DFT results

| Crystal | System | Method | Remark | Solute binding energy at the most stable site relative to a substitutional site in bulk MoSi2, negative if bound [eV] |
|---|---|---|---|---|
| Al_Mo substitutional defect at the (112) symmetric [1-10]-tilt grain boundary in C11b MoSi2 | solute concentration at the boundary of 1 atom/0.82 nm² | r2SCAN meta-GGA | not checked against measurements | -1.16 |